Formula  Symmetry  System  Theory  Remark  E_surf [J/m²]  measured
LaBiO2Se  P21/m  (010) facet, 6.1 Å thick  DFT-PBEsol  -  0.7  -
monoclinic GeO2  P21/c  (001) surface, 4.4 Å film  DFT (LDA)  doubtful: it includes the strain energy of another functional's geometry  1.9  -
Zr5Ga3  I4/mcm  (101) facet, 4.8 Å thick  hybrid DFT (HSE06)  doubtful: it includes the strain energy of another functional's geometry  1.7  -
lithium oxide  P42/mnm  (001) facet, 9.2 Å thick  optB88-vdW  doubtful: it includes the strain energy of another functional's geometry  1.4  -
Ta5Ru6Cu  Immm  (001) facet, 13.1 Å thick  PET-OMat-S (machine-learned potential)  -  2.3  -
Y3ScAl4  P4/mmm  (110) facet, 4.9 Å thick  AM05  doubtful: it includes the strain energy of another functional's geometry  1.3  -
LaCuIrGe2  I-4m2  (100) surface, 4.2 Å film  hybrid DFT (HSE06)  doubtful: it includes the strain energy of another functional's geometry  1.1  -
Ba2CdP2  Cmc21  (100) facet, 4.4 Å thick  DFT (r2SCAN)  -  0.6  -
hcp tin  P63/mmc  (0001) facet, 10.6 Å thick  hybrid DFT (HSE06)  doubtful: it includes the strain energy of another functional's geometry  0.4  Sn (I41/amd): mean surface energy 0.69 J/m²
MgBi2O4  C2/m  (010) facet, 6.7 Å thick  hybrid DFT (HSE06)  -  0.6  -
TiRh4Al5  P4/mmm  (110) facet, 6.3 Å thick  HISS  doubtful: it includes the strain energy of another functional's geometry  2.2  -
WTiSiGe3  C2  (100) facet, 10.5 Å thick  PET-MAD-S 1.6 (machine-learned potential)  -  1.5  -